Simulation summary

Formula  Symmetry  Theory  Volume [Å³ per atom]
orthorhombic ordered In$_{0.2}$Al$_{0.8}$P  #44  r2SCAN meta-GGA  21.5